DFT results

r2SCAN+SOC predicts that B11 AuTi (shear strain of +1.12% between the [110] and [001] directions) has an electronic density of states near the Fermi level (within about 0.2 eV) of 0.507 states/eV per atom, a mean Fermi velocity ⟨v<sub>F</sub>⟩ of 4.302 10⁵ m/s, an energy difference ΔE with respect to the unstrained lattice of 0.593 meV per atom and a shearing stress of 1.024 GPa.

DFT (r2SCAN) gives NbPdPt (I4mm) an electronic density of states near the Fermi level (within about 0.2 eV) of 0.474 states/eV per atom and a mean Fermi velocity ⟨v<sub>F</sub>⟩ of 4.542 10⁵ m/s.

DFT (r2SCAN) predicts that ZrHfCa<sub>2</sub>SbP<sub>3</sub> (Pm) has an electronic density of states near the Fermi level (within about 0.2 eV) of 0.139 states/eV per atom.

hybrid DFT (HSE06) gives MoW<sub>2</sub>TaP<sub>4</sub> (Amm2) an electronic density of states near the Fermi level (within about 0.2 eV) of 0.268 states/eV per atom.

BLYP gives LaV2CoIr (Cmcm) (on the lattice of LaTi2CoIr) an electronic density of states near the Fermi level (within about 0.2 eV) of 0.854 states/eV per atom.

hybrid DFT (HSE06) predicts that Y<sub>2</sub>TeSe (P4mm) (cell parameters taken from In<sub>2</sub>TeSe) has an electronic density of states near the Fermi level (within about 0.2 eV) of 0.437 states/eV per atom and a mean Fermi velocity ⟨v<sub>F</sub>⟩ of 5.282 10⁵ m/s.

HSE06+D3(BJ) gives SnHfSe<sub>2</sub>Te<sub>2</sub> (P-3m1) (-2.4% uniaxial strain parallel to [0001]) an electronic density of states near the Fermi level (within about 0.2 eV) of 0.124 states/eV per atom.

rVV10 predicts that HgKRbP (P6<sub>3</sub>mc) (cell parameters taken from RbKNaP) has an electronic density of states near the Fermi level (within about 0.2 eV) of 0.745 states/eV per atom.

LAK gives Ir<sub>2</sub>TaV<sub>5</sub> (P-4m2) an electronic density of states near the Fermi level (within about 0.2 eV) of 0.462 states/eV per atom.

DFT (PBEsol) gives InCu<sub>2</sub>Mg<sub>3</sub> (P4/mmm) (cell parameters taken from Mg<sub>3</sub>Pd<sub>2</sub>In) an electronic density of states near the Fermi level (within about 0.2 eV) of 0.309 states/eV per atom, an unscreened plasma energy averaged over polarisation directions of 7.794 eV, an intraband plasma energy for polarisation parallel to the basal plane of 8.154 eV, a ħω_p,c of 7.018 eV, an orientation-averaged ρλ product of 9.619 10⁻¹⁶ Ω m² and a ρλ perpendicular to the c-axis of 9.003 10⁻¹⁶ Ω m².

BLYP gives VAgGe (P4/nmm) an electronic density of states near the Fermi level (within about 0.2 eV) of 0.761 states/eV per atom.

BEEF-vdW predicts that PdSnTe<sub>3</sub>S (Cm) has an electronic density of states near the Fermi level (within about 0.2 eV) of 0.484 states/eV per atom.

HSEsol gives SrZn2AlSi (Imm2) an electronic density of states near the Fermi level (within about 0.2 eV) of 0.178 states/eV per atom, a Hill shear modulus of 54.25 GPa, a VRH-averaged elastic modulus E of 128.6 GPa, a Hill-averaged Poisson ratio of 0.185, a polycrystalline longitudinal elastic wave velocity v<sub>l</sub> of 5.456 km/s and a transverse wave speed c<sub>T</sub> in a polycrystalline solid of 3.393 km/s.

r2SCAN-L gives AgPd<sub>7</sub> (Fm-3m) (remark: doubtful) an electronic density of states near the Fermi level (within about 0.2 eV) of 1.588 states/eV per atom.

hybrid DFT (HSE06) predicts that Ga<sub>6</sub>LaSi (P4/mmm) (cell parameters taken from LaGa<sub>6</sub>Al) (remark: doubtful) has an electronic density of states near the Fermi level (within about 0.2 eV) of 0.316 states/eV per atom.

vdW-DF2 gives Ga<sub>6</sub>HfZr (P4/mmm) (remark: doubtful) an electronic density of states near the Fermi level (within about 0.2 eV) of 0.474 states/eV per atom.

HISS gives CuNiCo (P4mm) an electronic density of states near the Fermi level (within about 0.2 eV) of 0.292 states/eV per atom, a spin polarisation near the Fermi level of -33.40 % and a highest spin moment of any atom of 2.336 μ_B.

r2SCAN+SOC predicts that Sn<sub>3</sub>CuBa (I4mm) has an electronic density of states near the Fermi level (within about 0.2 eV) of 0.241 states/eV per atom.

DFT (r2SCAN) predicts that Mo<sub>4</sub>Si<sub>2</sub>CN (P-3m1) has an electronic density of states near the Fermi level (within about 0.2 eV) of 0.796 states/eV per atom.

HISS+SOC predicts that RhLaP (I4<sub>1</sub>md) (-1.6% uniaxial strain parallel to [110]) has an electronic density of states near the Fermi level (within about 0.2 eV) of 0.359 states/eV per atom, an energy difference ΔE with respect to the unstrained lattice of 2.173 meV per atom and a uniaxial stress σ (positive in tension) of -2.171 GPa.

TM predicts that Zr<sub>4</sub>CN<sub>3</sub> (Pm-3m) has an electronic density of states near the Fermi level (within about 0.2 eV) of 0.290 states/eV per atom.

DFT-LDA predicts that Al<sub>2</sub>Ag<sub>2</sub>Mg (C2/m) has an electronic density of states near the Fermi level (within about 0.2 eV) of 0.264 states/eV per atom.

DFT-LDA predicts that AlHf<sub>2</sub>N (R-3m) has an electronic density of states near the Fermi level (within about 0.2 eV) of 0.332 states/eV per atom and a mean Fermi velocity ⟨v<sub>F</sub>⟩ of 5.120 10⁵ m/s.

PBEsol+D3(BJ) predicts that antiperovskite ZnCu<sub>3</sub>N has an electronic density of states near the Fermi level (within about 0.2 eV) of 0.431 states/eV per atom.

DFT (r2SCAN) gives GaZn<sub>2</sub>La<sub>3</sub> (P4/mmm) ((100) plane strained biaxially by -1.5%) an electronic density of states near the Fermi level (within about 0.2 eV) of 1.029 states/eV per atom, an energy difference ΔE with respect to the unstrained lattice of 2.420 meV per atom and a mean in-plane stress (negative in compression) of -0.979 GPa.

MS1 predicts that TaAuAl (P-62m) has an electronic density of states near the Fermi level (within about 0.2 eV) of 0.622 states/eV per atom.

hybrid DFT (HSE06) gives ThSiSe (I4/mmm) (shear strain of +4.5% between the [110] and [001] directions) an electronic density of states near the Fermi level (within about 0.2 eV) of 0.074 states/eV per atom, an energy difference ΔE with respect to the unstrained lattice of 9.313 meV per atom and a shearing stress of 2.846 GPa.

hybrid DFT (HSE06) gives AgBa<sub>2</sub>Si (R3m) an electronic density of states near the Fermi level (within about 0.2 eV) of 0.387 states/eV per atom, a mean Fermi velocity ⟨v<sub>F</sub>⟩ of 3.762 10⁵ m/s, a Hill shear modulus of 7.33 GPa, a VRH-averaged elastic modulus E of 19.07 GPa, a C<sub>11</sub> of 53.49 GPa and a C<sub>12</sub> of 11.22 GPa.

MS0 predicts that AsGa<sub>3</sub>N<sub>4</sub> (R3m) has an electronic density of states near the Fermi level (within about 0.2 eV) of 0.464 states/eV per atom.

mBEEF predicts that Al<sub>3</sub>CuAg<sub>2</sub> (Cmmm) (cell parameters taken from Ru<sub>2</sub>CuAl<sub>3</sub>) has an electronic density of states near the Fermi level (within about 0.2 eV) of 0.259 states/eV per atom.

DFT-LDA gives AuCu3 (Pmmm) an electronic density of states near the Fermi level (within about 0.2 eV) of 0.281 states/eV per atom and a mean Fermi velocity ⟨v<sub>F</sub>⟩ of 9.504 10⁵ m/s.

rSCAN gives Al<sub>5</sub>PtIr<sub>4</sub> (P4/mmm) an electronic density of states near the Fermi level (within about 0.2 eV) of 0.179 states/eV per atom.